Computed values

Formula  Case  Method  Shortest adsorbate–surface N–Ir distance [Å]  Largest change in nitrogen-nitrogen bond length on adsorption [Å]  Largest N-H bond length change upon adsorption [Å]
N2H4 adsorbed on bare Ir(111)  coverage 0.98 per nm², intact  r2SCAN+rVV10  2.14  0.044  0.008